Within PET-OMat-S (machine-learned potential), Mn2Ru2Rh2SiGe (P-4m2) is found to have an energy of mixing from MnRuRhGe and MnRuRhSi in the F-43m structure of 0.635 meV/atom.